{"formula": "Mg3Y4Ga", "sg": "P4/mmm", "case": "In_{Mg} (next to 6 Mg and 8 Y), substituted fraction x = 1/12", "xc": "r2SCAN+D3(BJ)", "DOS within ~0.4 eV of E_F [states/eV per atom]": 0.772}
{"formula": "FeSeS", "sg": "P2_1/c", "xc": "DFT (PBEsol)", "remark": "doubtful", "directionally averaged hole effective mass (harmonic mean) [m₀]": 1.823}
{"formula": "Rh2CoAl4", "sg": "P4/mmm", "xc": "HSE12", "DOS within ~0.4 eV of E_F [states/eV per atom]": 0.259}
{"formula": "Cu2O3", "sg": "Fdd2", "case": "(110) facet, t_film = 3.7 Å", "xc": "DFT (PBEsol)", "work function [eV]": 6.50}
{"formula": "Sr3Ni3Ga4", "sg": "R3m", "case": "(11-20) facet, t_film = 20.5 Å", "xc": "r2SCAN meta-GGA", "E_surf [J/m²]": 1.06}
{"formula": "Ag2SnSe3", "sg": "Fdd2", "case": "(010) facet, t_film = 19.2 Å", "xc": "HSE06 hybrid DFT", "computed smallest valence-to-conduction band gap at the same k-point [eV]": 1.020}
{"formula": "V3SiC", "sg": "Cmcm", "case": "N_{C}, substituted fraction x = 1/6", "xc": "r2SCAN+D3(BJ)-ATM", "DOS within ~0.4 eV of E_F [states/eV per atom]": 0.590}
{"formula": "Hf2ZrTiAsS7", "sg": "P1", "case": "middle pair", "xc": "r2SCAN+D3(BJ)", "cell length a [Å]": 7.205, "cell length b [Å]": 7.157, "lattice parameter c [Å]": 12.01, "shortest As–As distance [Å]": 3.852}
{"formula": "SiN2", "sg": "Pa-3", "case": "Cd substituting for Si, 6.25% Cd", "xc": "HSE06 hybrid DFT", "computed largest spacing between adjacent energy levels near the Fermi level [eV]": 4.697, "computed electronic gap between occupied and empty levels [eV]": 1.044, "net μ_spin per cell [Bohr magnetons]": 2, "largest local magnetic moment (spin contribution) [Bohr magnetons]": 0.262}
{"formula": "La3Ru2Cu4", "sg": "C2/m", "case": "(110) facet, t_film = 7.8 Å", "xc": "optB86b-vdW", "DOS within ~0.2 eV of E_F [states/eV per atom]": 0.469}
{"formula": "Zn2GeSi2O8", "sg": "C2/m", "case": "Sb_{Si}, 16.7% Sb doping", "xc": "r2SCAN meta-GGA", "net μ_spin per cell [Bohr magnetons]": 1, "largest local magnetic moment (spin contribution) [Bohr magnetons]": 0.212}
{"formula": "LiIn2BiSeS", "sg": "Imm2", "xc": "PET-OMAD-S (machine-learned potential)", "isotropic shear modulus μ (Hill approximation) [GPa]": 11.39, "isotropic Young's modulus in the Voigt–Reuss–Hill (VRH) scheme [GPa]": 30.64, "ΔE_mix vs. I-4m2 LiIn2BiSe2 and I-4m2 LiIn2BiS2 [meV/atom]": 2.035, "Hill-averaged Poisson ratio": 0.345, "longitudinal acoustic velocity (polycrystalline average) [km/s]": 2.963, "transverse acoustic velocity v_T in polycrystalline form [km/s]": 1.443}